DFT results

VOCl2 + SiCl4 abstraction channel of the gas-phase VOCl3 + SiCl3 reaction | ωB97X-D3(BJ) | d(V-Cl) for the reacting bond of reactant 1 2.12 Å | Mayer bond order (MBO) of the reactive V–Cl bond in the first reactant 1.12 | q(V) (Hirshfeld, reactant 1) 0.45 e